Computed values

| crystal | space group | system | functional | magnetization M [μ_B/atom] |
|---|---|---|---|---|
| Ti2CuZn3 | R-3m | - | DFT (LDA) | 0.38 |
| Hf-Ti-Cu compound HfTiCu₃ | P4mm, #99 | (1+1) SL | DFT (PBEsol) | 0.03 |